Compound, System, Method, Remark, Result
amorphous SiO2 with 4.1×10¹⁴ OH/cm², "reaction Hhfac → hfac* + H* (by O-H scission, opening one of the surface's Si-O bonds; Hhfac = hexafluoroacetylacetone (enol)), at a gas pressure of 10 Pa, in a 1.45 nm² simulation cell", transition-state theory on r²SCAN+rVV10, this method missed its lab check on sticking probabilities; one patch of a glass that a learned potential made; the slab has a lower form; with estimated vibrations, "log10 A (s⁻¹), reaction from the adsorbed state, 250 °C 10.7; log10(k/s⁻¹) from the adsorbed state at 250 °C 1.7"
H2O adsorbed on Si-terminated tetragonal MoSi2(112), -, detailed balance with unit sticking on r²SCAN+rVV10//rev-vdW-DF2, the same calculation in rev-vdW-DF2 missed its lab check on binding energies, log10(kd/s⁻¹) for desorption at 200 °C 9.9; log10(kd/s⁻¹) for desorption at 300 °C 10.7; log10(kd/s⁻¹) for desorption at 400 °C 11.2
Re + F⁻ dissociation channel of gas-phase ReF⁻, -, ωB97M-V//ωB97X-D3(BJ), "not checked against measurements; includes a large, rough spin-orbit shift", 0 K dissociation energy 2.30 eV
the gas-phase ion-pair formation e⁻ + CH2ClBr → CH2Br⁺ + Cl⁻ + e⁻, -, CCSD(T)//ωB97X-D3(BJ), not checked against measurements, thermodynamic threshold (T = 0 K) 8.37 eV
amorphous InGaZnO4 cooled from the melt at 3 K/ps, "O atom (bonded to 1 In and 2 Ga; 3.58 Å from the defect) at an O vacancy (charge 0; the missing O was bonded to 1 In and 2 Ga; nearest metals Ga at 1.7 Å, In at 1.9 Å, Ga at 2.4 Å, In at 3.3 Å and Ga at 3.4 Å)", HSE06 on r²SCAN geometries, such values missed their lab check; a learned potential made the glass, ¹⁷O C_Q 4.70 MHz
amorphous HfO2/monolayer MoS2 stack, S atom (bonded to 3 Mo at 2.38 to 2.41 Å and 1 Hf at 2.92 Å; 1.5 Å into the monolayer MoS2 from the interface) in a stack, HSE06 ΔSCF on HSE06+D3(BJ) geometries, atoms' shifts narrowly missed their lab check; one small model of the interface, core-level S 2p binding-energy shift (relative to the mean line inside the monolayer MoS2) 0.32 eV
amorphous Al2O3 with 7.2 × 10¹⁴ F atoms/cm², "etch step *AlF2 + HCl(g) → *AlF2-Cl + H (on 1 O) (HCl splitting its H-Cl bond), initial bond lengths of the site's one Al: Al–F 1.65 and 1.72 Å, Al–O 1.79 and 1.82 Å, 1.11 nm² surface cell", transition-state theory on RPBE//r²SCAN+rVV10, "not checked against measurements; one patch of a glass that a learned potential made; one site of one small amorphous model; the surface is metastable, as it has a lower form", log10 of the forward rate per vacant site (s⁻¹) from the gas at a reactant partial pressure of 1 Torr and 250 °C -5.6; log10 of the forward rate per vacant site (s⁻¹) from the gas at a reactant partial pressure of 1 Torr and 600 °C -2.3; log10 of the rate constant in s⁻¹ for reaction from the adsorbed state at 25 °C -5.7; log10 of the rate constant in s⁻¹ for reaction from the adsorbed state at 250 °C 2.1
an SnS-type monolayer of SnTe, "at +1% biaxial strain, relaxed from a polar start", r²SCAN+rVV10, not checked against measurements, valence band maximum relative to the vacuum above (at 0.80 of the way from Γ to X) -4.362 eV; conduction band minimum relative to the vacuum above (at 0.80 of the way from Γ to X) -3.348 eV